Calculated properties

formula  system  method  remark  result
clean Si(100)-p(2×2) with buckled dimers  band of the N-C stretch of CH2 bonded to C and N (mixed with the rock of CH3 bonded to C; the lower in wavenumber of 2 such; 2 modes per cell) at the reacting site after the step Hf(NEtMe)4 → Hf(NEtMe)3* + NEtMe*, slab model with a cell area of 1.2 nm²  DFT (PBEsol)  not checked against measurements; the product may have lower forms  absolute IR intensity A per cell (E-field perpendicular to the surface) 4.4 km/mol
α-cristobalite SiO2(101) with 4.9 single silanols per nm²  band of the antisymmetric deformation of SiH3 bonded to O (2 modes per cell) at the reacting site after the step Hf-O-H* + SiH3(NiPr2) → Hf-O-SiH3* + HNiPr2 (earlier: HfCl4 binds at O-H and loses Cl as HCl, then H2O replaces the grafted group's Cl with OH, releasing HCl (three times)), 1.6 nm² cell  DFT (PBEsol)  not checked against measurements; the product may have lower forms; rough, from few k-points  IR intensity per cell summed over both in-plane directions 110 km/mol